First-principles data

| crystal | case | method | remark | bond-averaged ICOHP before surface treatment for the surviving backbonds to F and O of a surface Hf atom to which the treatment attaches 1 new F [eV] | post-modification mean ICOHP of intact back-bonds to F and O at surface Hf sites with 1 added F [eV] |
|---|---|---|---|---|---|
| fluorinated (001) surface of monoclinic HfO2, with 7.6 bridging F per nm², after adsorbing 7.6 HF per nm² | surface area of 1.05 nm² per cell | r²SCAN+rVV10 | a rebuilt layer, which a real surface needn't reach; from a provisional projection; the starting surface has a lower form | -4.39 | -4.04 |